Computed values

C9H7N3OSe in P-1; LC-ωPBE; calculated minimum direct band gap 8.736 eV
ordered Ba0.5Sr0.5AgO4 in P1, in the unit cell of BaSrCu2O8; LMBJ; calculated minimum direct band gap 1.882 eV